Computed values

Ta3Nb2C5 (I4/mmm, No. 139) was studied in MACE-MPA-0 (machine-learned potential), where its elastic stiffness constant C44 equals 168.5 GPa and its ν (Hill average) equals 0.267. Within PET-OMat-S (machine-learned potential), YIrCoSi2 (I-4m2) is found to have an elastic stiffness constant C44 of 99.20 GPa, a ν (Hill average) of 0.250, a longitudinal wave velocity of the polycrystalline aggregate of 5.832 km s⁻¹, an isotropic aggregate V_S of 3.368 km s⁻¹ and an elastic Debye temperature θ_D of 444.4 K.